First-principles data

WC run on Y4Sb3S (Pmm2, #25) (remark: doubtful: it includes the strain energy of another functional's geometry) finished: E_f = -1.3 eV per atom